DFT results

Formula, Symmetry, Functional, Calculated bandgap [eV]
Y2ZrZn3 intermetallic, #12, PBEsol, 0.00